Simulation summary

[DD-PBE0 on HSE06 geometries] monoclinic ZrO2 (P21/c), Ti on Zr's site next to a vacancy of O, charge 0, spin 1, on the O site with 3 Zr at a mean 2.09 Å, about C1 symmetry, nucleus: Zr with 6 O at 2.03 to 2.26 Å, 3.39 Å from the atom with the most spin (remark: hardly checked against measurements for such a metal; the isotropic part is numerically unsure by about 3 MHz; the isotropic part lacks core polarization): a_iso(⁹¹Zr) = -10.6 MHz